First-principles data

Calculations on CaYF5 (calcium yttrium fluoride) (space group C2/c, no. 15) with HSE06 yield an optical permittivity ε_opt of 2.31, a refractive index n of 1.52, a refractive index anisotropy (Δn) of 0.028, a below-bandgap Fresnel reflectance of 0.042 and an electronic part of the polarisability (αel) of 6.41 Å³ per formula unit.

Calculations on Rb2Se3 (space group Cmc21) with HSE06 yield an optical permittivity ε_opt of 4.55, a refractive index n of 2.13, a refractive index anisotropy (Δn) of 0.558, a below-bandgap Fresnel reflectance of 0.131 and an electronic part of the polarisability (αel) of 21.4 Å³ per formula unit.

Calculations on CaMnP2O7 (space group P-1) with HSE06 yield an optical permittivity ε_opt of 2.78, a refractive index n of 1.67, a refractive index anisotropy (Δn) of 0.015, a below-bandgap Fresnel reflectance of 0.063 and an electronic part of the polarisability (αel) of 11.6 Å³ per formula unit.

Calculations on SrSc2Se4 (strontium scandium selenide) (space group Cmcm, no. 63) with r²SCAN and r²SCAN+rVV10 yield an optical permittivity ε_opt of 7.71, an ionic dielectric constant of 13.9, a refractive index n of 2.78, a refractive index anisotropy (Δn) of 0.086, a below-bandgap Fresnel reflectance of 0.221 and an electronic part of the polarisability (αel) of 28.3 Å³ per formula unit.

Calculations on EuB3O6 (space group C2/c, no. 15) with PBEsol+U yield an optical permittivity ε_opt of 3.44, an ionic dielectric constant of 6.40, a refractive index n of 1.85, a refractive index anisotropy (Δn) of 0.091, a below-bandgap Fresnel reflectance of 0.090 and an electronic part of the polarisability (αel) of 10.5 Å³ per formula unit.

With HSE06, we obtain for MgBaP2O7 (space group P21/c, no. 14) an optical permittivity ε_opt of 2.55, a refractive index n of 1.60, a refractive index anisotropy (Δn) of 0.019, a below-bandgap Fresnel reflectance of 0.053 and an electronic part of the polarisability (αel) of 12.2 Å³ per formula unit.

With HSE06, we obtain for Li2C2 (lithium carbide) (space group Immm, no. 71) an optical permittivity ε_opt of 3.08, a refractive index n of 1.76, a refractive index anisotropy (Δn) of 0.212, a below-bandgap Fresnel reflectance of 0.075 and an electronic part of the polarisability (αel) of 4.56 Å³ per formula unit.

With HSE06, we obtain for monoclinic AlGaO3 an optical permittivity ε_opt of 3.24, a refractive index n of 1.80, a refractive index anisotropy (Δn) of 0.042, a below-bandgap Fresnel reflectance of 0.082 and an electronic part of the polarisability (αel) of 5.02 Å³ per formula unit.

Calculations on RbFeH2P2O6 (space group P63mc, no. 186) with HSE06 yield an optical permittivity ε_opt of 2.81, a refractive index n of 1.68, a refractive index anisotropy (Δn) of 0.141, a below-bandgap Fresnel reflectance of 0.064 and an electronic part of the polarisability (αel) of 14.2 Å³ per formula unit.

With HSE06, we obtain for AgScO2 (silver scandium oxide) (space group P63/mmc, no. 194) an optical permittivity ε_opt of 4.80, a refractive index n of 2.19, a refractive index anisotropy (Δn) of 0.082, a below-bandgap Fresnel reflectance of 0.139 and an electronic part of the polarisability (αel) of 7.35 Å³ per formula unit.

Calculations on MgBeTe2 (magnesium beryllium telluride) (space group I-42d, no. 122) with r²SCAN and r²SCAN+rVV10 yield an optical permittivity ε_opt of 5.96, an ionic dielectric constant of 2.11, a refractive index n of 2.44, a refractive index anisotropy (Δn) of 0.014, a below-bandgap Fresnel reflectance of 0.175 and an electronic part of the polarisability (αel) of 16.3 Å³ per formula unit.

Calculations on CoTiP2O8 (space group P-1, no. 2) with HSE06 yield an optical permittivity ε_opt of 3.39, a refractive index n of 1.84, a refractive index anisotropy (Δn) of 0.042, a below-bandgap Fresnel reflectance of 0.088 and an electronic part of the polarisability (αel) of 14.8 Å³ per formula unit.

With r²SCAN+U and HSE06, we obtain for FePO4 (space group P6422, no. 181) (remark: has imaginary modes) an optical permittivity ε_opt of 2.78, a refractive index n of 1.67, a refractive index anisotropy (Δn) of 0.025, a below-bandgap Fresnel reflectance of 0.063, an electronic part of the polarisability (αel) of 8.57 Å³ per formula unit and a highest polar LO phonon frequency of 1211 1/cm. In experiments on FePO4 (phase not stated), the refractive index is 1.77 (at 589 nm, greatest principal value).

Calculations on MgCuP (magnesium copper phosphide) (space group Pnma, no. 62) with r2SCAN yield an optical permittivity ε_opt of 13.3, an ionic dielectric constant of 8.44, a refractive index n of 3.65, a refractive index anisotropy (Δn) of 0.095, a below-bandgap Fresnel reflectance of 0.325 and an electronic part of the polarisability (αel) of 8.45 Å³ per formula unit.

Calculations on B20 RuGe (space group P213) with HSE06 yield an optical permittivity ε_opt of 22.9, a refractive index n of 4.79, a refractive index anisotropy (Δn) of 0.000, a below-bandgap Fresnel reflectance of 0.428 and an electronic part of the polarisability (αel) of 6.00 Å³ per formula unit.

With r2SCAN, we obtain for Cd2ZnS3 (cadmium zinc sulfide) (space group Imm2, no. 44) an optical permittivity ε_opt of 5.51, an ionic dielectric constant of 3.54, a refractive index n of 2.35, a refractive index anisotropy (Δn) of 0.015, a below-bandgap Fresnel reflectance of 0.162 and an electronic part of the polarisability (αel) of 20.0 Å³ per formula unit.